MgLuAlO4 (Imma, no. 74), +2% uniaxial strain along [010], other dimensions held
functional: PBEsol
strain energy Es: 3.564 meV/atom
σ (uniaxial, tension positive): 4.868 GPa

CaZr2TeO8 (Cmmm, no. 65), +3% biaxial strain in the (001) plane
functional: r²SCAN+rVV10
strain energy Es: 22.31 meV/atom
mean in-plane stress σ∥ (positive = tensile): 9.007 GPa

InN (F-43m, no. 216), +2% uniaxial strain along [110], other dimensions held
functional: LDA
strain energy Es: 4.090 meV/atom
σ (uniaxial, tension positive): 4.635 GPa

chalcopyrite CuAlSe2 (I-42d), +1% biaxial strain in the (100) plane
functional: r2SCAN
strain energy Es: 1.172 meV/atom
mean in-plane stress σ∥ (positive = tensile): 0.866 GPa

ZrTi2Ni3Si3 (P3m1), +1.5% biaxial strain in the (0001) plane
functional: MACE-MPA-0 (machine-learned potential)
strain energy Es: 5.471 meV/atom
mean in-plane stress σ∥ (positive = tensile): 3.812 GPa

Sr2SnO4 (Cmce), -2% biaxial strain in the (100) plane
functional: r²SCAN+D3(BJ)
strain energy Es: 9.826 meV/atom
mean in-plane stress σ∥ (positive = tensile): -5.493 GPa

ordered Mg0.5Zn0.5S0.25Se0.75 (P3m1, no. 156), -2% uniaxial strain along [11-20]
functional: r²SCAN+D3(BJ)-ATM
strain energy Es: 1.915 meV/atom
σ (uniaxial, tension positive): -1.331 GPa

CsRb3TeHI (Imm2), +4.5% shear strain between [100] and [010]
functional: r2SCAN
strain energy Es: 1.634 meV/atom
shearing stress (τ): 0.271 GPa

ordered AlAs0.5Sb0.5 (P-4m2, no. 115), +1.2% biaxial strain in the (001) plane
functional: r2SCAN
strain energy Es: 2.331 meV/atom
mean in-plane stress σ∥ (positive = tensile): 1.180 GPa

8H-ZnS, +0.8% biaxial strain in the (11-20) plane
functional: Stillinger-Weber (force field)
strain energy Es: 0.768 meV/atom
mean in-plane stress σ∥ (positive = tensile): 0.776 GPa

Si5C3Ge2 (I-4m2), +1.6% biaxial strain in the (001) plane, other dimensions held
functional: PBEsol
remark: doubtful
strain energy Es: 6.259 meV/atom

Sc3In3GaN7 (R3m, no. 160), +1% biaxial strain in the (0001) plane
functional: r2SCAN
strain energy Es: 3.348 meV/atom
mean in-plane stress σ∥ (positive = tensile): 4.527 GPa

Cu2AlBSe4 (I-4), +3% uniaxial strain along [001], other dimensions held
functional: vdW-DF3-opt1
strain energy Es: 5.475 meV/atom
σ (uniaxial, tension positive): 3.420 GPa

2-MnP4, +2% biaxial strain in the (010) plane, other dimensions held
functional: PBEsol
strain energy Es: 14.44 meV/atom
mean in-plane stress σ∥ (positive = tensile): 7.751 GPa

A15 Nb3Ge (Pm-3n, no. 223), +3% uniaxial strain along [001], other dimensions held
functional: WC
remark: doubtful
strain energy Es: 9.627 meV/atom

GaAl2P3 (I-4m2), -1.2% uniaxial strain along [001]
functional: PBEsol
strain energy Es: 0.818 meV/atom
σ (uniaxial, tension positive): -1.018 GPa

CdZn2In2O6 (R3m, no. 160), +3% biaxial strain in the (11-20) plane, other dimensions held
functional: r2SCAN
remark: doubtful: two programs disagree under PBEsol
strain energy Es: 21.80 meV/atom

ordered In0.5Ga0.5S0.75Se0.25 (R3m, no. 160), -1% biaxial strain in the (0001) plane
functional: r²SCAN+D3(BJ)+SOC
strain energy Es: 1.797 meV/atom
mean in-plane stress σ∥ (positive = tensile): -1.177 GPa

Cu2CdSiS2Te2 (C2, no. 5), +2% uniaxial strain along [001], other dimensions held
functional: PET-OMat-S (machine-learned potential)
strain energy Es: 2.305 meV/atom
σ (uniaxial, tension positive): 1.543 GPa

Sr2CAs2ClBr (Cm, no. 8), -1.5% uniaxial strain along [010], other dimensions held
functional: SevenNet-0+D3(BJ) (machine-learned potential)
remark: doubtful: it relaxed to a cell whose proportions differ from the given one's by over 8%
strain energy Es: 0.382 meV/atom
σ (uniaxial, tension positive): -0.304 GPa

KNO3 (R3m), +1% biaxial strain in the (10-10) plane
functional: CHGNet 0.3.0 (machine-learned potential)
strain energy Es: 0.211 meV/atom
mean in-plane stress σ∥ (positive = tensile): 0.195 GPa

ordered Cd0.25Zn0.75Te (R3m, no. 160), +3% uniaxial strain along [11-20]
functional: PBEsol
strain energy Es: 4.391 meV/atom
σ (uniaxial, tension positive): 1.577 GPa

Mo2Si3C5 (R3m), +2% biaxial strain in the (0001) plane
functional: PET-OMat-S (machine-learned potential)
strain energy Es: 10.52 meV/atom
mean in-plane stress σ∥ (positive = tensile): 7.232 GPa

ordered Cs1.5K0.5LiP (Pm, no. 6), +3.38% shear strain between [001] and [010]
functional: r²SCAN+D4
strain energy Es: 1.040 meV/atom
shearing stress (τ): 0.296 GPa

TeSe2 (C2/m, no. 12), +2% uniaxial strain along [001]
functional: optPBE-vdW
strain energy Es: 1.422 meV/atom
σ (uniaxial, tension positive): 0.808 GPa

2H-Ag, +4.5% shear strain between [0001] and [11-20]
functional: EAM (force field)
strain energy Es: 3.273 meV/atom
shearing stress (τ): 1.367 GPa

ordered Rb0.5K0.5LiSe (P4mm, no. 99), -1.5% biaxial strain in the (110) plane
functional: MS1
strain energy Es: 2.349 meV/atom
mean in-plane stress σ∥ (positive = tensile): -0.917 GPa

3R-MoSe2, +2.4% biaxial strain in the (0001) plane, other dimensions held
functional: r²SCAN+rVV10
strain energy Es: 16.28 meV/atom
mean in-plane stress σ∥ (positive = tensile): 5.036 GPa

CaPtAs2O8 (C2/m, no. 12), -1% biaxial strain in the (001) plane
functional: vdW-DF3-opt1
strain energy Es: 1.086 meV/atom
mean in-plane stress σ∥ (positive = tensile): -1.137 GPa

Be5Pt (F-43m, no. 216), -1.2% biaxial strain in the (001) plane
functional: MS2
strain energy Es: 3.933 meV/atom
mean in-plane stress σ∥ (positive = tensile): -5.704 GPa

pyrite-type CdO2, -3.6% biaxial strain in the (110) plane
functional: PET-OMAD-S (machine-learned potential)
strain energy Es: 15.78 meV/atom
mean in-plane stress σ∥ (positive = tensile): -5.629 GPa

ordered Cd0.5Zn0.5S (P3m1, no. 156), +2% biaxial strain in the (0001) plane
functional: PBEsol
strain energy Es: 5.444 meV/atom
mean in-plane stress σ∥ (positive = tensile): 2.148 GPa